CoNiFe6 in #65 by r²SCAN => volume 11 Å³ per atom